Calculated properties

Formula & Theory & Remark & 0 K thermochemical threshold energy [eV] \\
\hline
the gas-phase dissociative ionization e⁻ + GeCl3(NCO) → GeCl2(NCO) + Cl⁺ + 2 e⁻ & B2GP-PLYP-D3(BJ)//ωB97X-D3(BJ) & not checked against measurements & 16.72 \\
gas-phase dissociative ionization e⁻ + IrMeCl2 → IrCl2⁺ + CH3 + 2 e⁻ & CCSD(T)//ωB97X-D3(BJ) & not checked against measurements & 12.33 \\